Formula, Symmetry, Functional, Remark, Result
Al3 Cs2 F12 Tl1, #166, r²SCAN shifted to the HSE06 gap, -, photon energy hν at the 1 per micron onset of direct absorption 6.99 eV; calculated absorption edge offset above Eg 0.04 eV; photon energy hν at the 10 per micron onset of direct absorption 7.00 eV; coefficient of direct absorption for 589 nm light 0.00 per μm; ideal solar cell efficiency for a 0.5 μm thick absorber with direct absorption only 0.0 %
Al2 Ga1 Hf3 Ir2 Ni1, #38, DFT (r2SCAN), -, cell volume per atom 16.4 Å3/atom
SrIrAl2, R3m, DFT (r2SCAN), -, Re(ε) at 633 nm -7.7; imaginary part of the dielectric constant at a wavelength of 633 nm 11
Ag2 Bi2 La1, #63, r²SCAN+rVV10, -, bulk resistivity times mean free path along the axis where the product is largest 89.2 ×10⁻¹⁶ Ω m²
Ir1 Li2 Na2 O4, #12, DFT (r2SCAN), -, calculated minimum direct band gap 0.23 eV
Ag1 K5 P2, #194, r²SCAN+rVV10, -, shortest Ag–P distance 2.40 angstrom; shortest K–P distance 3.22 angstrom; shortest K–Ag distance 3.24 angstrom
Co1 F4 Fe1, #14, r²SCAN+U, -, average atomic basin volume of cobalt from Bader analysis 9.3 Å3; average atomic basin volume of iron from Bader analysis 9.8 Å3; average atomic basin volume of fluorine from Bader analysis 13.1 Å3
Br6 K1 Pm1 Sr1, #163, r²SCAN+rVV10 shifted to the HSE06 gap, -, RI (long-wavelength limit) 1.73; high-frequency dielectric constant ε∞ 3.00; index of refraction at 589 nm 1.76; long-wavelength birefringence 0.016; 589 nm birefringence 0.017; Abbe number 31
AgRh2F11, I4/mcm, DFT (r2SCAN), -, N_4d(EF) of Ag in states/(eV·Ag atom) 0.82; N_4d(EF) of Rh in states/(eV·Rh atom) 1.70; N_2p(EF) of F in states/(eV·F atom) 0.27
F6 Ir1 Ru1, #148, DFT (r2SCAN), -, "first-order pressure coefficient of the electronic gap -3.7 meV/GPa; calculated band gap volume deformation potential 0.22 eV; calculated logarithmic volume derivative of the minimum direct bandgap 0.46 eV; relative change in magnetic moment per unit volumetric strain, (dM/M)/(dV/V) 0.18; hydrostatic bulk modulus 59.3 GPa"
B6 Cr1 V2, #191, DFT (r2SCAN), -, B–B nearest-neighbor distance 1.71 angstrom; shortest Cr–B distance 2.29 angstrom; shortest V–B distance 2.29 angstrom
silver(I) nitrate, #18, DFT (r2SCAN), -, m*_DOS (electrons) 4.0 m0; electron effective density of states (Nc) at 300 K 2e+20 cm⁻³; energy separation to the next conduction band 0.02 eV; effective mass of holes 4.4 m0; valence band DOS mass 6.5 m0; hole effective density of states (Nv) at 300 K 4.1e+20 cm⁻³
Mg5 N5 Pa1, #12, DFT (r2SCAN), -, formation energy per atom -1.13 eV/atom
Al1 C2 S1 V4, #187, DFT (r2SCAN), -, bulk resistivity times mean free path along the axis where the product is largest 41.8 ×10⁻¹⁶ Ω m²
Cu3 Mg2 Sc1, #123, DFT (r2SCAN), -, DOS at EF 0.43 per eV per atom
trisodium borate, #14, r²SCAN+SOC, -, spin splitting ΔEVB 0.00 meV; valence-band spin-splitting coefficient α 0.00 eV Å; SOC-induced conduction-band spin splitting 0.00 meV; linear spin-splitting coefficient of the conduction band 0.00 eV Å
Au1 Mn1, #123, DFT (r2SCAN), "metallic, and in good metals electrons carry most of the heat", electronic thermal conductivity at 300 K from the Wiedemann–Franz law (PBEsol) 35 W/(m·K); bulk/shear modulus ratio 3.18; speed of longitudinal sound waves 3.69 km s⁻¹; speed of sound (transverse waves) 1.74 km s⁻¹; vm 1.96 km s⁻¹; Debye characteristic temperature 229 K; minimum lattice thermal conductivity κ_min 0.62 W/(m·K)
Ni2 Sc2 Y1, #127, DFT (r2SCAN), -, ⟨q_Bader⟩(Y) 0.92 e; ⟨q_Bader⟩(Sc) 1.39 e; ⟨q_Bader⟩(Ni) -1.85 e
ScHfZn2, P4/mmm, DFT (r2SCAN), -, volume-normalized absorption cross section of a small nanosphere in water (400–700 nm) 15 μm²/μm³; volume-normalized absorption cross section of a small nanosphere in water (700–1350 nm) 4.4 μm²/μm³
indium tellurate, #136, DFT (r2SCAN), -, effective mass of electrons in the (001) plane 0.25 m0; electron effective mass me* along the c direction 0.21 m0
Bi2 La2 Rh3, #199, DFT (r2SCAN), -, interband ε2 at 0.5 eV 58; interband ε2 at 0.75 eV 43; interband ε2 at 1 eV 30; interband ε2 at 1.25 eV 21; interband ε2 at 1.5 eV 19; interband ε2 at 2 eV 14
rhodium ditelluride, #12, DFT (r2SCAN), -, interband ε2 at 0.5 eV 23; interband ε2 at 0.75 eV 18; interband ε2 at 1 eV 22; interband ε2 at 1.25 eV 21; interband ε2 at 1.5 eV 21; interband ε2 at 2 eV 25
Mg1 Mo2 O4, #8, hybrid DFT (HSE06), -, largest sphere-integrated Mo moment magnitude 1.65 μ_B
La5 S2 Te5, #12, r²SCAN+rVV10, -, shortest La–S distance 2.82 angstrom; shortest La–Te distance 3.17 angstrom
Cl3 I4 Nb3 Te1, #156, r²SCAN+rVV10, -, conduction-band effective mass 2.40 m0
ilmenite-type LiAsO3, R-3, DFT (r2SCAN), -, elastic stiffness C11 333 GPa; elastic stiffness C12 119 GPa; elastic stiffness C13 15.5 GPa; elastic stiffness C33 127 GPa; elastic stiffness C44 19.2 GPa; elastic stiffness C14 11.8 GPa
Ir4 Li1 Zr3, #139, DFT (r2SCAN), -, hyperbolic bandwidth 0.00 eV; interband ε2 averaged over 800–2500 nm 33
Mn2 Ta3, #123, DFT (r2SCAN), -, shortest Ta–Mn distance 2.64 angstrom; Ta–Ta nearest-neighbor distance 2.87 angstrom
Na2Sr3PbO6, C2/m, r²SCAN shifted to the HSE06 gap, -, RI (long-wavelength limit) 1.97; high-frequency dielectric constant ε∞ 3.86; index of refraction at 589 nm 2.05; long-wavelength birefringence 0.008; 589 nm birefringence 0.015; Abbe number 12
Co8 Pt1 Zr3, #160, DFT (r2SCAN), -, modulus of rigidity (G) 59.8 GPa; modulus of elasticity 161 GPa; Poisson coefficient 0.35; ρ_calc 9.59 g/cc; hydrostatic bulk modulus 176 GPa; universal anisotropy index A^U 0.13
Eu1 H1 O5 S1, #14, DFT (r2SCAN), -, Eu 5d orbital occupancy per atom 1.1; centroid of the occupied Eu 5d PDOS (E_VBM = 0) -3.63 eV; Eu 4f orbital occupancy per atom 6.2; centroid of the occupied Eu 4f PDOS (E_VBM = 0) -0.96 eV; H 1s orbital occupancy per atom 0.3; centroid of the occupied H 1s PDOS (E_VBM = 0) -4.84 eV
Ag1 O6 Si1 Te1, #15, DFT (r2SCAN), -, energy above the convex hull 69 meV per atom; cohesive energy Ec 4.40 eV/atom; ρ_calc 5.84 g/cc; SOC-corrected formation energy -1.414 eV/atom